With MACE-MPA-0 (machine-learned potential), we obtain for Hf5MoCN5 [P3m1] (at 8 GPa) a cell volume per atom of 11 A^3/atom.
Calculations on rhombohedral lithium selenogallate [R3m, no. 160] (strained +3.6% in shear between [1-100] and [0001]) with r2SCAN+D3(BJ) yield a computed direct band gap of 0.252 eV. In the lab, unstrained LiGaSe2 (Pna21) shows a band gap of 3.65 eV (single crystal, 298 K).